DFT results

rock-salt LiBr (space group Fm-3m)
functional: PBE0
TO(Γ) frequency: 146 cm-1
experiment: zone-centre TO phonon = 170.9 cm⁻¹ (300 K)

rock-salt AgBr (space group Fm-3m)
functional: HSEsol
TO(Γ) frequency: 81.8 cm-1
experiment: zone-centre TO phonon = 79.6 cm⁻¹ (table mostly at 300 K)

chalcopyrite ZnSnP2 (space group I-42d)
functional: revPBE+D3
remark: the highest polar mode's
TO(Γ) frequency: 365 cm-1

tetragonal ErPO4
functional: RPBE
remark: the highest polar mode's
TO(Γ) frequency: 996 cm-1